| formula | symmetry | case | functional | remark | result |
|---|---|---|---|---|---|
| Bi<sub>2</sub>Ti<sub>2</sub>O<sub>7</sub> | C2/m | n-type conduction | HSE06+SOC | - | Seebeck coefficient α for a doping density of 1e+18/cm³ at 300 K -475 μV K⁻¹; Seebeck coefficient α for a doping density of 1e+19/cm³ at 300 K -280 μV K⁻¹; Seebeck coefficient α for a doping density of 1e+20/cm³ at 300 K -113 μV K⁻¹; Seebeck coefficient α for a doping density of 1e+21/cm³ at 300 K -46 μV K⁻¹ |
| Sn<sub>2</sub>Te<sub>5</sub> | C2/m | p-type transport | r2SCAN+SOC | The undoped crystal's own electrons and holes change the coefficient by 10 μV/K or more up to 10¹⁸ per cm³ at 300 K, up to 10¹⁹ at 600 K and up to 10¹⁹ at 900 K, and the second set's often at heavier doping and lower temperature too. Those values hang on the gap, and on giving electrons and holes the same relaxation time. r2SCAN usually makes a gap too narrow. HSE06 gives these bands a gap of 0.32 eV | Seebeck coefficient α for a doping density of 1e+18/cm³ at 300 K 272 μV K⁻¹; Seebeck coefficient α for a doping density of 1e+19/cm³ at 300 K 122 μV K⁻¹; Seebeck coefficient α for a doping density of 1e+20/cm³ at 300 K 33 μV K⁻¹ |
| CuAuGa<sub>2</sub>S<sub>4</sub> | I-4 | p-type transport | r2SCAN+SOC | The undoped crystal's own electrons and holes change the coefficient by 10 μV/K or more up to 10¹⁹ per cm³ at 900 K, and the second set's often at heavier doping and lower temperature too. Those values hang on the gap, and on giving electrons and holes the same relaxation time. r2SCAN usually makes a gap too narrow. HSE06 gives these bands a gap of 1.59 eV | Seebeck coefficient α for a doping density of 1e+18/cm³ at 300 K 537 μV K⁻¹; Seebeck coefficient α for a doping density of 1e+19/cm³ at 300 K 345 μV K⁻¹; Seebeck coefficient α for a doping density of 1e+20/cm³ at 300 K 183 μV K⁻¹; Seebeck coefficient α for a doping density of 1e+21/cm³ at 300 K 78 μV K⁻¹ |
| Bi<sub>2</sub>GeS<sub>4</sub> | R-3m | n-type conduction | HSE06+SOC | - | Seebeck coefficient α for a doping density of 1e+18/cm³ at 300 K -358 μV K⁻¹; Seebeck coefficient α for a doping density of 1e+19/cm³ at 300 K -176 μV K⁻¹; Seebeck coefficient α for a doping density of 1e+20/cm³ at 300 K -53 μV K⁻¹ |
| LaBi<sub>5</sub>O<sub>9</sub> | Cm | n-type conduction | r2SCAN+SOC | - | Seebeck coefficient α for a doping density of 1e+18/cm³ at 300 K -564 μV K⁻¹; Seebeck coefficient α for a doping density of 1e+19/cm³ at 300 K -366 μV K⁻¹; Seebeck coefficient α for a doping density of 1e+20/cm³ at 300 K -177 μV K⁻¹; Seebeck coefficient α for a doping density of 1e+21/cm³ at 300 K -42 μV K⁻¹ |
| β-SiC | - | n-type conduction | r2SCAN+SOC | - | Seebeck coefficient α for a doping density of 1e+18/cm³ at 300 K -442 μV K⁻¹; Seebeck coefficient α for a doping density of 1e+19/cm³ at 300 K -248 μV K⁻¹; Seebeck coefficient α for a doping density of 1e+20/cm³ at 300 K -89 μV K⁻¹; Seebeck coefficient α for a doping density of 1e+21/cm³ at 300 K -21 μV K⁻¹ |
| KPrTe<sub>2</sub> | R-3m | n-type conduction | HSE06 | - | Seebeck coefficient α for a doping density of 1e+18/cm³ at 300 K -520 μV K⁻¹; Seebeck coefficient α for a doping density of 1e+19/cm³ at 300 K -324 μV K⁻¹; Seebeck coefficient α for a doping density of 1e+20/cm³ at 300 K -144 μV K⁻¹; Seebeck coefficient α for a doping density of 1e+21/cm³ at 300 K -41 μV K⁻¹ |
| LaMg<sub>2</sub>TaN<sub>4</sub> | Pmn2<sub>1</sub> | p-type transport | HSE06+SOC | - | Seebeck coefficient α for a doping density of 1e+18/cm³ at 300 K 636 μV K⁻¹; Seebeck coefficient α for a doping density of 1e+19/cm³ at 300 K 438 μV K⁻¹; Seebeck coefficient α for a doping density of 1e+20/cm³ at 300 K 244 μV K⁻¹; Seebeck coefficient α for a doping density of 1e+21/cm³ at 300 K 83 μV K⁻¹ |
| BiPdSbO<sub>6</sub> | P-31c | p-type transport | r2SCAN+SOC | The undoped crystal's own electrons and holes change the coefficient by 10 μV/K or more up to 10¹⁸ per cm³ at 900 K, and the second set's often at heavier doping and lower temperature too. Those values hang on the gap, and on giving electrons and holes the same relaxation time. r2SCAN usually makes a gap too narrow. HSE06 gives these bands a gap of 2.10 eV | Seebeck coefficient α for a doping density of 1e+18/cm³ at 300 K 702 μV K⁻¹; Seebeck coefficient α for a doping density of 1e+19/cm³ at 300 K 504 μV K⁻¹; Seebeck coefficient α for a doping density of 1e+20/cm³ at 300 K 306 μV K⁻¹; Seebeck coefficient α for a doping density of 1e+21/cm³ at 300 K 110 μV K⁻¹ |
| Ba<sub>3</sub>SrMg<sub>2</sub>Si<sub>4</sub>O<sub>14</sub> | Cm | p-type transport | HSE06+SOC | The holes are so heavy that they may hop rather than move in bands, which the calculation assumes | Seebeck coefficient α for a doping density of 1e+18/cm³ at 300 K 752 μV K⁻¹; Seebeck coefficient α for a doping density of 1e+19/cm³ at 300 K 554 μV K⁻¹; Seebeck coefficient α for a doping density of 1e+20/cm³ at 300 K 356 μV K⁻¹; Seebeck coefficient α for a doping density of 1e+21/cm³ at 300 K 166 μV K⁻¹ |
| orthorhombic PdSe<sub>2</sub> | - | p-type transport | HSE06+SOC | - | Seebeck coefficient α for a doping density of 1e+18/cm³ at 300 K 508 μV K⁻¹; Seebeck coefficient α for a doping density of 1e+19/cm³ at 300 K 312 μV K⁻¹; Seebeck coefficient α for a doping density of 1e+20/cm³ at 300 K 128 μV K⁻¹; Seebeck coefficient α for a doping density of 1e+21/cm³ at 300 K 24 μV K⁻¹ |
| BaAgSeF | P4/nmm | n-type conduction | HSE06+SOC | - | Seebeck coefficient α for a doping density of 1e+18/cm³ at 300 K -350 μV K⁻¹; Seebeck coefficient α for a doping density of 1e+19/cm³ at 300 K -166 μV K⁻¹; Seebeck coefficient α for a doping density of 1e+20/cm³ at 300 K -48 μV K⁻¹ |
| olivine-type Mg<sub>2</sub>GeS<sub>4</sub> | - | n-type conduction | HSE06+SOC | - | Seebeck coefficient α for a doping density of 1e+18/cm³ at 300 K -485 μV K⁻¹; Seebeck coefficient α for a doping density of 1e+19/cm³ at 300 K -291 μV K⁻¹; Seebeck coefficient α for a doping density of 1e+20/cm³ at 300 K -128 μV K⁻¹; Seebeck coefficient α for a doping density of 1e+21/cm³ at 300 K -32 μV K⁻¹ |
| epsilon-VO(PO<sub>4</sub>) | Cc | p-type transport | HSE06+SOC | - | Seebeck coefficient α for a doping density of 1e+18/cm³ at 300 K 718 μV K⁻¹; Seebeck coefficient α for a doping density of 1e+19/cm³ at 300 K 520 μV K⁻¹; Seebeck coefficient α for a doping density of 1e+20/cm³ at 300 K 324 μV K⁻¹; Seebeck coefficient α for a doping density of 1e+21/cm³ at 300 K 142 μV K⁻¹ |
| SrPdF<sub>4</sub> | I4/mcm | n-type conduction | r2SCAN+SOC | - | Seebeck coefficient α for a doping density of 1e+18/cm³ at 300 K -658 μV K⁻¹; Seebeck coefficient α for a doping density of 1e+19/cm³ at 300 K -460 μV K⁻¹; Seebeck coefficient α for a doping density of 1e+20/cm³ at 300 K -267 μV K⁻¹; Seebeck coefficient α for a doping density of 1e+21/cm³ at 300 K -109 μV K⁻¹ |
| stannite Cu2HgGeS4 | I-42m | electrons | r2SCAN+SOC | The undoped crystal's own electrons and holes change the coefficient by 10 μV/K or more up to 10¹⁸ per cm³ at 600 K and up to 10¹⁹ at 900 K, and the second set's often at heavier doping and lower temperature too. Those values hang on the gap, and on giving electrons and holes the same relaxation time. r2SCAN usually makes a gap too narrow. HSE06 gives these bands a gap of 1.09 eV | Seebeck coefficient α for a doping density of 1e+18/cm³ at 300 K -197 μV K⁻¹; Seebeck coefficient α for a doping density of 1e+19/cm³ at 300 K -72 μV K⁻¹; Seebeck coefficient α for a doping density of 1e+20/cm³ at 300 K -32 μV K⁻¹ |
| Cu<sub>2</sub>In<sub>2</sub>Se<sub>3</sub>S | C2 | p-type transport | r2SCAN+SOC | The undoped crystal's own electrons and holes change the coefficient by 10 μV/K or more up to 10¹⁸ per cm³ at 300 K, up to 10¹⁹ at 600 K and up to 10²⁰ at 900 K, and the second set's often at heavier doping and lower temperature too. Those values, of which some even have their sign reversed, hang on the gap, and on giving electrons and holes the same relaxation time. r2SCAN usually makes a gap too narrow. HSE06 gives these bands a gap of 0.85 eV | Seebeck coefficient α for a doping density of 1e+18/cm³ at 300 K 160 μV K⁻¹; Seebeck coefficient α for a doping density of 1e+19/cm³ at 300 K 364 μV K⁻¹; Seebeck coefficient α for a doping density of 1e+20/cm³ at 300 K 198 μV K⁻¹; Seebeck coefficient α for a doping density of 1e+21/cm³ at 300 K 72 μV K⁻¹ |
| Li<sub>4</sub>P<sub>4</sub>O<sub>8</sub>N<sub>4</sub>H<sub>4</sub>·4H<sub>2</sub>O | P-1 | n-type conduction | r2SCAN+SOC | - | Seebeck coefficient α for a doping density of 1e+18/cm³ at 300 K -426 μV K⁻¹; Seebeck coefficient α for a doping density of 1e+19/cm³ at 300 K -233 μV K⁻¹; Seebeck coefficient α for a doping density of 1e+20/cm³ at 300 K -79 μV K⁻¹ |
| SbAsTe<sub>3</sub> | C2/m | n-type conduction | r2SCAN+SOC | The undoped crystal's own electrons and holes change the coefficient by 10 μV/K or more up to 10¹⁸ per cm³ at 300 K, up to 10¹⁹ at 600 K and up to 10²⁰ at 900 K, and the second set's often at heavier doping and lower temperature too. Those values hang on the gap, and on giving electrons and holes the same relaxation time. r2SCAN usually makes a gap too narrow. HSE06 gives these bands a gap of 0.35 eV | Seebeck coefficient α for a doping density of 1e+18/cm³ at 300 K -328 μV K⁻¹; Seebeck coefficient α for a doping density of 1e+19/cm³ at 300 K -249 μV K⁻¹; Seebeck coefficient α for a doping density of 1e+20/cm³ at 300 K -91 μV K⁻¹; Seebeck coefficient α for a doping density of 1e+21/cm³ at 300 K -26 μV K⁻¹ |
| chalcopyrite CuAlTe<sub>2</sub> | - | n-type conduction | r2SCAN+SOC | - | Seebeck coefficient α for a doping density of 1e+18/cm³ at 300 K -542 μV K⁻¹; Seebeck coefficient α for a doping density of 1e+19/cm³ at 300 K -348 μV K⁻¹; Seebeck coefficient α for a doping density of 1e+20/cm³ at 300 K -182 μV K⁻¹; Seebeck coefficient α for a doping density of 1e+21/cm³ at 300 K -67 μV K⁻¹ |
| Rb<sub>2</sub>SeCl<sub>6</sub> | Fm-3m | p-type transport | r2SCAN+SOC | - | Seebeck coefficient α for a doping density of 1e+18/cm³ at 300 K 728 μV K⁻¹; Seebeck coefficient α for a doping density of 1e+19/cm³ at 300 K 529 μV K⁻¹; Seebeck coefficient α for a doping density of 1e+20/cm³ at 300 K 330 μV K⁻¹; Seebeck coefficient α for a doping density of 1e+21/cm³ at 300 K 127 μV K⁻¹ |
| BaSiN<sub>2</sub> | Cmce | p-type transport | HSE06+SOC | - | Seebeck coefficient α for a doping density of 1e+18/cm³ at 300 K 528 μV K⁻¹; Seebeck coefficient α for a doping density of 1e+19/cm³ at 300 K 334 μV K⁻¹; Seebeck coefficient α for a doping density of 1e+20/cm³ at 300 K 171 μV K⁻¹; Seebeck coefficient α for a doping density of 1e+21/cm³ at 300 K 82 μV K⁻¹ |
| antiperovskite Sr<sub>3</sub>PN | Pm-3m | p-type transport | r2SCAN+SOC | The undoped crystal's own electrons and holes change the coefficient by 10 μV/K or more up to 10¹⁸ per cm³ at 900 K, and the second set's often at heavier doping and lower temperature too. Those values hang on the gap, and on giving electrons and holes the same relaxation time. r2SCAN usually makes a gap too narrow. HSE06 gives these bands a gap of 1.29 eV | Seebeck coefficient α for a doping density of 1e+18/cm³ at 300 K 496 μV K⁻¹; Seebeck coefficient α for a doping density of 1e+19/cm³ at 300 K 301 μV K⁻¹; Seebeck coefficient α for a doping density of 1e+20/cm³ at 300 K 130 μV K⁻¹; Seebeck coefficient α for a doping density of 1e+21/cm³ at 300 K 42 μV K⁻¹ |
| Ba2Nb2O7 | Cmc21 | holes | r2SCAN+SOC | - | Seebeck coefficient α for a doping density of 1e+18/cm³ at 300 K 735 μV K⁻¹; Seebeck coefficient α for a doping density of 1e+19/cm³ at 300 K 536 μV K⁻¹; Seebeck coefficient α for a doping density of 1e+20/cm³ at 300 K 337 μV K⁻¹; Seebeck coefficient α for a doping density of 1e+21/cm³ at 300 K 131 μV K⁻¹ |